Relaxed structures from a DFT study of the etch step (*Ge)(*GeH)2Ge• + Cl2(g) → (*Ge)(*GeH)2GeCl + Cl(g) (the dangling bond taking Cl from Cl2) on Ge(110), with one H on each top Ge atom

They can include metastable forms, forms that only their symmetry keeps from distorting, and reference structures, such as a clean host or a free molecule. Many lattices were held, and may come from another functional. Learned potentials proposed many of the starting structures, and made any amorphous part.

A slab (2 Cl, 60 Ge and 23 H atoms, net moment 1 μB), relaxed in r2SCAN+rVV10 with the first 24 atoms held:
85
Lattice="11.9997 0 0 0 11.3135 0 0 0 27.5" pbc="T T F"
H 2 0.518 6
H 6 0.518 6
H 10 0.518 6
H 0 3.724 6
H 4 3.724 6
H 8 3.724 6
H 2 6.175 6
H 6 6.175 6
H 10 6.175 6
H 0 9.381 6
H 4 9.381 6
H 8 9.381 6
Ge 2 1.414 7.253
Ge 6 1.414 7.253
Ge 10 1.414 7.253
Ge 0 2.828 7.253
Ge 4 2.828 7.253
Ge 8 2.828 7.253
Ge 2 7.071 7.253
Ge 6 7.071 7.253
Ge 10 7.071 7.253
Ge 0 8.485 7.253
Ge 4 8.485 7.253
Ge 8 8.485 7.253
Ge 9.997 0.001 9.24
Ge 7.997 4.245 9.237
Ge 11.995 4.244 9.239
Ge 3.998 4.253 9.226
Ge 1.996 5.661 9.244
Ge 5.997 5.663 9.244
Ge 9.995 5.665 9.241
Ge 3.998 9.896 9.241
Ge 8.001 9.895 9.244
Ge 11.998 9.9 9.237
Ge 1.999 11.309 9.236
Ge 6.002 11.305 9.235
Ge 2.005 1.406 11.229
Ge 6 1.404 11.23
Ge 9.996 1.405 11.243
Ge 0.004 2.816 11.227
Ge 4.004 2.819 11.211
Ge 7.996 2.825 11.23
Ge 1.995 7.069 11.245
Ge 5.995 7.078 11.242
Ge 9.995 7.084 11.235
Ge 3.994 8.491 11.249
Ge 11.995 8.501 11.244
Ge 7.993 8.508 11.264
Ge 2.001 0.011 13.24
Ge 0.009 4.222 13.221
Ge 4.013 4.236 13.188
Ge 7.999 4.256 13.212
Ge 2.008 5.634 13.249
Ge 10.019 5.637 13.201
Ge 5.97 0.015 13.252
Ge 9.986 0.011 13.257
Ge 5.997 5.663 13.253
Ge 3.988 9.891 13.264
Ge 7.987 9.906 13.292
Ge 11.993 9.906 13.253
Ge 9.961 1.445 15.233
Ge 6.004 1.458 15.248
Ge 11.963 2.83 15.222
Ge 7.99 2.876 15.22
Ge 10.023 7.028 15.183
Ge 2.008 7.067 15.22
Ge 6.007 7.083 15.241
Ge 0.001 8.444 15.211
Ge 8.04 8.421 15.239
Ge 4 8.463 15.244
Ge 1.873 1.329 15.295
Ge 3.898 2.427 16.098
H 3.874 3.971 16.06
H 1.598 0.288 16.408
H 10.039 6.117 16.435
H 9.965 0.552 16.495
H 11.982 3.743 16.471
H 7.987 3.779 16.476
H 1.994 6.164 16.478
H 5.989 6.158 16.483
H 8.151 9.244 16.533
H 11.974 9.326 16.482
H 3.963 9.368 16.495
Cl 6.432 0.009 16.851
Cl 3.865 2.022 18.251

A slab (2 Cl, 60 Ge and 23 H atoms, net moment 1 μB), relaxed in r2SCAN+rVV10 with the first 24 atoms held:
85
Lattice="11.9997 0 0 0 11.3135 0 0 0 27.5" pbc="T T F"
H 2 0.518 6
H 6 0.518 6
H 10 0.518 6
H 0 3.724 6
H 4 3.724 6
H 8 3.724 6
H 2 6.175 6
H 6 6.175 6
H 10 6.175 6
H 0 9.381 6
H 4 9.381 6
H 8 9.381 6
Ge 2 1.414 7.253
Ge 6 1.414 7.253
Ge 10 1.414 7.253
Ge 0 2.828 7.253
Ge 4 2.828 7.253
Ge 8 2.828 7.253
Ge 2 7.071 7.253
Ge 6 7.071 7.253
Ge 10 7.071 7.253
Ge 0 8.485 7.253
Ge 4 8.485 7.253
Ge 8 8.485 7.253
Ge 2.002 0.002 9.239
Ge 5.999 0 9.236
Ge 9.998 0.003 9.239
Ge 4 4.244 9.237
Ge 7.997 4.244 9.237
Ge 11.998 4.245 9.236
Ge 1.999 5.658 9.239
Ge 5.999 5.658 9.24
Ge 9.998 5.657 9.239
Ge 0 9.905 9.233
Ge 4.001 9.901 9.235
Ge 7.999 9.901 9.235
Ge 2 1.412 11.237
Ge 5.998 1.412 11.236
Ge 9.999 1.415 11.236
Ge 0.001 2.833 11.233
Ge 4.001 2.83 11.236
Ge 7.996 2.829 11.236
Ge 2.002 7.07 11.236
Ge 6 7.067 11.239
Ge 9.997 7.071 11.234
Ge 0 8.486 11.226
Ge 4.001 8.489 11.234
Ge 7.998 8.49 11.234
Ge 2.008 0.005 13.239
Ge 9.993 0.006 13.236
Ge 0.003 4.242 13.236
Ge 4.001 4.241 13.233
Ge 7.996 4.233 13.237
Ge 2 5.665 13.241
Ge 6 5.652 13.24
Ge 10 5.652 13.229
Ge -0.001 9.914 13.215
Ge 4.003 9.896 13.236
Ge 7.995 9.899 13.235
Ge 5.998 0.006 13.257
Ge 2.006 1.43 15.219
Ge 10.006 1.427 15.217
Ge 0.006 2.814 15.212
Ge 4.01 2.807 15.223
Ge 7.995 2.797 15.229
Ge 2.005 7.09 15.226
Ge 5.992 7.083 15.217
Ge 9.978 7.074 15.213
Ge 11.985 8.444 15.163
Ge 4.002 8.482 15.224
Ge 7.989 8.474 15.214
Ge 5.999 1.408 15.254
H 11.94 9.378 16.437
H 1.998 0.523 16.471
H 10.024 0.512 16.467
H 0.002 3.721 16.467
H 3.99 3.728 16.468
H 8.016 3.72 16.472
H 1.977 6.189 16.483
H 5.998 6.177 16.473
H 10.003 6.174 16.472
H 4.028 9.397 16.47
H 7.994 9.381 16.469
Cl 1.253 9.43 18.029
Cl 2.531 9.662 19.619

A slab (2 Cl, 60 Ge and 23 H atoms, net moment 1 μB), relaxed in r2SCAN+rVV10 with the first 24 atoms held:
85
Lattice="11.9997 0 0 0 11.3135 0 0 0 27.5" pbc="T T F"
H 2 0.518 6
H 6 0.518 6
H 10 0.518 6
H 0 3.724 6
H 4 3.724 6
H 8 3.724 6
H 2 6.175 6
H 6 6.175 6
H 10 6.175 6
H 0 9.381 6
H 4 9.381 6
H 8 9.381 6
Ge 2 1.414 7.253
Ge 6 1.414 7.253
Ge 10 1.414 7.253
Ge 0 2.828 7.253
Ge 4 2.828 7.253
Ge 8 2.828 7.253
Ge 2 7.071 7.253
Ge 6 7.071 7.253
Ge 10 7.071 7.253
Ge 0 8.485 7.253
Ge 4 8.485 7.253
Ge 8 8.485 7.253
Ge 2.001 0.002 9.239
Ge 10 0.002 9.239
Ge -0.001 4.244 9.236
Ge 3.998 4.245 9.237
Ge 7.999 4.245 9.235
Ge 1.998 5.658 9.239
Ge 5.999 5.657 9.24
Ge 10 5.658 9.239
Ge 0 9.902 9.236
Ge 4 9.9 9.236
Ge 8.001 9.901 9.235
Ge 6 11.312 9.235
Ge 1.998 1.413 11.237
Ge 6 1.417 11.23
Ge 10.001 1.414 11.236
Ge 0 2.834 11.234
Ge 3.999 2.831 11.236
Ge 8 2.832 11.234
Ge 1.999 7.07 11.236
Ge 5.999 7.068 11.238
Ge 9.999 7.069 11.235
Ge -0.001 8.489 11.234
Ge 3.999 8.488 11.233
Ge 7.999 8.487 11.231
Ge 2.001 0.001 13.236
Ge 5.999 0.006 13.243
Ge 9.999 0.001 13.235
Ge 4 4.241 13.236
Ge 7.998 4.237 13.235
Ge 11.998 4.243 13.238
Ge 1.997 5.661 13.239
Ge 6 5.655 13.24
Ge 10 5.66 13.238
Ge 0 9.898 13.235
Ge 4.003 9.899 13.231
Ge 7.997 9.899 13.228
Ge 1.998 1.429 15.215
Ge 5.994 1.388 15.249
Ge 9.993 1.43 15.213
Ge 4.013 2.797 15.219
Ge 7.978 2.796 15.22
Ge 11.996 2.813 15.215
Ge 2.005 7.088 15.219
Ge 6.004 7.086 15.216
Ge 10.001 7.087 15.218
Ge 0.003 8.472 15.215
Ge 4.006 8.476 15.213
Ge 8.002 8.477 15.211
H 1.987 0.522 16.47
H 10.007 0.515 16.466
H 4 3.713 16.471
H 7.995 3.72 16.464
H 11.994 3.717 16.474
H 2.003 6.181 16.475
H 6.004 6.181 16.474
H 10.001 6.182 16.475
H 0.006 9.379 16.471
H 4.014 9.391 16.464
H 7.996 9.392 16.463
Cl 7.731 1.104 18.595
Cl 6.097 2.21 18.841

A slab (2 Cl, 60 Ge and 23 H atoms, net moment 1 μB), relaxed in r2SCAN+rVV10 with the first 24 atoms held:
85
Lattice="11.9997 0 0 0 11.3135 0 0 0 27.5" pbc="T T F"
H 2 0.518 6
H 6 0.518 6
H 10 0.518 6
H 0 3.724 6
H 4 3.724 6
H 8 3.724 6
H 2 6.175 6
H 6 6.175 6
H 10 6.175 6
H 0 9.381 6
H 4 9.381 6
H 8 9.381 6
Ge 2 1.414 7.253
Ge 6 1.414 7.253
Ge 10 1.414 7.253
Ge 0 2.828 7.253
Ge 4 2.828 7.253
Ge 8 2.828 7.253
Ge 2 7.071 7.253
Ge 6 7.071 7.253
Ge 10 7.071 7.253
Ge 0 8.485 7.253
Ge 4 8.485 7.253
Ge 8 8.485 7.253
Ge 2.002 0 9.236
Ge 3.997 4.245 9.237
Ge 7.998 4.243 9.237
Ge 11.997 4.242 9.237
Ge 1.997 5.657 9.239
Ge 5.998 5.657 9.241
Ge 9.998 5.656 9.237
Ge 0.002 9.9 9.235
Ge 3.998 9.898 9.235
Ge 7.998 9.897 9.239
Ge 5.997 11.31 9.23
Ge 9.998 11.309 9.235
Ge 2 1.404 11.237
Ge 5.995 1.409 11.223
Ge 9.997 1.401 11.233
Ge 3.996 2.83 11.233
Ge 7.998 2.822 11.23
Ge 11.998 2.819 11.227
Ge 1.996 7.067 11.239
Ge 5.998 7.065 11.243
Ge 10 7.064 11.233
Ge 3.997 8.479 11.232
Ge 7.999 8.482 11.237
Ge 11.998 8.487 11.231
Ge 3.992 4.25 13.23
Ge 8 4.231 13.231
Ge 11.997 4.223 13.228
Ge 10.004 5.643 13.224
Ge 1.99 5.657 13.234
Ge 5.998 5.655 13.243
Ge -0.001 9.884 13.239
Ge 8.004 9.881 13.247
Ge 1.995 11.307 13.237
Ge 5.998 11.285 13.205
Ge 9.999 11.302 13.231
Ge 3.99 9.885 13.254
Ge 5.982 1.466 15.131
Ge 1.991 1.407 15.225
Ge 10.004 1.402 15.217
Ge 3.966 2.823 15.209
Ge 8.018 2.804 15.217
Ge 11.996 2.801 15.212
Ge 1.993 7.08 15.23
Ge 6.001 7.091 15.238
Ge 10.002 7.058 15.204
Ge 3.996 8.466 15.234
Ge 8.014 8.454 15.228
Ge 11.989 8.459 15.22
H 2.008 0.502 16.478
H 10.01 0.494 16.47
H 4.012 3.71 16.476
H 7.989 3.698 16.479
H 11.985 3.709 16.465
H 10.005 6.143 16.452
H 1.985 6.159 16.473
H 6.005 6.168 16.481
H 8.059 9.348 16.485
H 11.973 9.366 16.471
Cl 5.894 0.148 16.898
H 3.199 9.281 17.437
Cl 2.549 9.427 18.556
